DFT results

Task: estimate the DFT-r2SCAN result for Sn4GeS6 in Cc.
Answer: non-SOC r2SCAN band gap 1.33 eV

Task: estimate the DFT-r2SCAN result for Ti$_{2}$Ru$_{5}$AlB$_{2}$ in P4/mbm.
Answer: Ti 3d partial density of states at the Fermi level per eV per Ti atom 0.49, Ru 4d partial density of states at the Fermi level per eV per Ru atom 0.71, Al 3p partial density of states at the Fermi level per eV per Al atom 0.15 and B 2p partial density of states at the Fermi level per eV per B atom 0.089